Within r²SCAN+rVV10, triclinic Li₂PbCeBr₈ (space group P1̄) is found to have an electrons per atom (filled shells, Br 4p) of 5.4 and a band centre from the valence band top (filled shells, Br 4p) of -1.61 eV.
Sr2Pt2Sn (space group Immm) was studied in r2SCAN, where its electrons per atom (filled shells, Pt 5d) equals 9.3, its band centre from the Fermi level (filled shells, Pt 5d) equals -2.98 eV, its electrons per atom (filled shells, Sn 5s) equals 1.6, its band centre from the Fermi level (filled shells, Sn 5s) equals -7.48 eV, its electrons per atom (filled shells, Sn 5p) equals 3.4 and its band centre from the Fermi level (filled shells, Sn 5p) equals -2.57 eV.
Within r²SCAN + spin-orbit coupling, AgMgAsO4 (space group I-4) is found to have a valence spin splitting of 47 meV and a conduction spin splitting of 0.00 meV.
Within r2SCAN, monoclinic Ti₄Mo₃ (space group Cm) is found to have a nearest neighbours (Ti–Mo) of 2.58 Å and a nearest neighbours (Mo–Mo) of 2.64 Å.
monoclinic KAgVBr₆ (space group C2) was studied in r²SCAN+U+rVV10, where its electron mass (along b) equals 5.4 m_e and its electron mass (normal to the bc plane) equals 14 m_e.
Cs2LiRuI6 (space group P-3m1) was studied in r²SCAN+rVV10 shifted to the HSE06 gap, where its computed onset above band gap equals 0.12 eV, its onset of direct absorption at 10 per μm equals 2.73 eV, its direct absorption at 589 nm equals 0.073 per μm and its efficiency of an ideal solar cell 0.5 μm thick by direct absorption equals 20.5 %.
Within r2SCAN, monoclinic Fr₄Be₃O₅ (space group C2/c) is found to have a mean Bader charge (Fr) of 0.83 e, a mean Bader charge (Be) of 1.74 e and a mean Bader charge (O) of -1.70 e.
Within r2SCAN, LaY2ScS4 (space group P2/m) is found to have a plasma frequency of 5.58 eV, a rms Fermi velocity of 6.98 ×10⁵ m/s, a resistivity times mean free path of 11.8 ×10⁻¹⁶ Ω m², a lowest plasma frequency of 5.47 eV, a highest plasma frequency of 5.78 eV and a resistivity times mean free path along best axis of 11.0 ×10⁻¹⁶ Ω m².
Sr3Th3UN8 (space group R-3m) was studied in r²SCAN shifted to the HSE06 gap + spin-orbit coupling, where its refractive index at 589 nm (across c) equals 2.81 and its refractive index at 589 nm (along c) equals 2.45.
monoclinic Bi₈Ti₄O₂₁ (space group C2) was studied in r2SCAN, where its mean Bader basin volume (Bi) equals 17.3 Å³, its mean Bader basin volume (Ti) equals 7.1 Å³ and its mean Bader basin volume (O) equals 13.0 Å³.
Within r²SCAN+rVV10, orthorhombic C₁₀H₄ClNO₂S₂ (space group Pnma) is found to have a mean Bader basin volume (C) of 8.9 Å³, a mean Bader basin volume (H) of 6.1 Å³, a mean Bader basin volume (O) of 16.7 Å³, a mean Bader basin volume (N) of 14.4 Å³, a mean Bader basin volume (S) of 20.4 Å³ and a mean Bader basin volume (Cl) of 30.8 Å³.
Within r2SCAN, Sc5Mg2 (space group I4/mmm) is found to have a width of hyperbolic range of 0.00 eV and a mean interband ε2 from 800 to 2500 nm of 42.